Calculations on XeF4 [I4/m] (at 2 GPa) with HSE06+D3 (remark: without LO-TO splitting) yield a top zone-centre optical mode of 575 cm^-1.
With PET-MAD-S 1.6 (machine-learned potential), we obtain for ZnSnCl6 [R-3] (remark: without LO-TO splitting) a top zone-centre optical mode of 306 cm^-1.
Calculations on K2LiAs [Cmcm, #63] with PBEsol (remark: without LO-TO splitting) yield a top zone-centre optical mode of 485 cm^-1.
With PBEsol, we obtain for Li3CoC4 [Immm, #71] (remark: without LO-TO splitting) a top zone-centre optical mode of 1758 cm^-1.
With MACE-MPA-0 (machine-learned potential), we obtain for MgCdCu2Te4 [I-4m2, #119] (remark: without LO-TO splitting) a top zone-centre optical mode of 183 cm^-1.
With MACE-MPA-0 (machine-learned potential), we obtain for Co5Ni3 [I-4m2, #119] (remark: without LO-TO splitting) a top zone-centre optical mode of 249 cm^-1.
Calculations on C4H8N2OS [P21/c] (at 2 GPa) with PET-OMAD-S+D3(BJ) (machine-learned potential) (remark: without LO-TO splitting) yield a top zone-centre optical mode of 3334 cm^-1.
Calculations on Co2NiAg3 [P3m1, #156] with MACE-MPA-0 (machine-learned potential) (remark: without LO-TO splitting) yield a top zone-centre optical mode of 233 cm^-1.
With SevenNet-l3i5 (machine-learned potential), we obtain for Cd3Mg2Cu2As4 [P-3m1, #164] (remark: without LO-TO splitting) a top zone-centre optical mode of 276 cm^-1.
With MACE-MPA-0 (machine-learned potential), we obtain for NiAu5In2 [Pmm2, #25] (remark: without LO-TO splitting) a top zone-centre optical mode of 141 cm^-1.
With SevenNet-0 (machine-learned potential), we obtain for ScNiO3 [R-3c] (remark: without LO-TO splitting) a top zone-centre optical mode of 514 cm^-1.
Calculations on RuCu5Pd3 [Imm2] with SevenNet-0 (machine-learned potential) (remark: without LO-TO splitting) yield a top zone-centre optical mode of 199 cm^-1.
With PET-OMAD-S (machine-learned potential), we obtain for NbRuGe [P-6m2, #187] (remark: without LO-TO splitting) a top zone-centre optical mode of 265 cm^-1.
Calculations on Zn5S2Se2Te [R3m, #160] with PET-OMat-S (machine-learned potential) (remark: without LO-TO splitting) yield a top zone-centre optical mode of 238 cm^-1.
Calculations on MnNi6Ga [P4/mmm, #123] with SevenNet-0 (machine-learned potential) (remark: without LO-TO splitting) yield a top zone-centre optical mode of 251 cm^-1.
Calculations on Sc8Si [I4/mmm] with MACE-MPA-0 (machine-learned potential) (remark: without LO-TO splitting) yield a top zone-centre optical mode of 246 cm^-1.